Calculated properties

Mg2BO3F (Pnma, No. 62), O on the F site | r2SCAN with HSE06 band edges (remark: further charges may be stable) | zero phonon line (electron capture at charge 0) 4.38 eV | relaxation energy (electron capture at charge 0) 1.65 eV | mean phonon energy (electron capture at charge 0) 67 meV | lower bound on the Huang Rhys factor (electron capture at charge 0) 24.5 | classical barrier to nonradiative capture (electron capture at charge 0) 1.12 eV | emission peak if radiative (electron capture at charge 0) 2.73 eV
Ruddlesden-Popper HfSr2O4 (I4/mmm, No. 139), Hf interstitial | r2SCAN with HSE06 band edges (remark: further charges may be stable; The perfect crystal gains by a distortion that a defect or a carrier set off in another calculation, so it is probably unstable at 0 K, and these numbers are for the undistorted form) | zero phonon line (hole capture at charge +2) 3.86 eV | relaxation energy (hole capture at charge +2) 1.15 eV | mean phonon energy (hole capture at charge +2) 47 meV | classical barrier to nonradiative capture (hole capture at charge +2) 1.59 eV | emission peak if radiative (hole capture at charge +2) 2.71 eV | emission width at 300 K (hole capture at charge +2) 0.65 eV